{"formula": "oxygen vacancy near the Al2SiO5/GaN(0001) interface", "case": "1.1 Å into amorphous Al2SiO5 from interface 2 (N face, (000-1), of GaN)", "xc": "HISS", "remark": "one site in one model; shallow levels aren't counted; a lower structure may be missing", "stable charge with the Fermi level at the VBM of GaN [e]": 2, "stable charge with the Fermi level at the CBM of GaN [e]": 0.00}